## amorphous InGaZnO4 of low density (5.24 g/cm³), Zn atom (bonded to 3 O and 1 H; to 4 O without the defect; 1.75 Å from the defect) at interstitial H (charge -1; as H on metal; nearest metals Zn at 1.7 Å, Zn at 1.8 Å, Zn at 2.9 Å, In at 3.0 Å and Ga at 3.6 Å)
LAK on r2SCAN geometries results
remark: such values missed their lab check; a learned potential made the glass; usually not the lowest form at this charge; includes a lasting rearrangement of the glass
⁶⁷Zn C_Q: 21.1 MHz